First-principles data

DFT (LDA) predicts that Sc2IrNi2Pt [C2/m] (remark: doubtful: the cell and its end members may not have kept one structure) has a formation energy referenced to the R-3m phases of Sc2IrNi3 and Sc2IrPt3 of -51.19 meV per atom.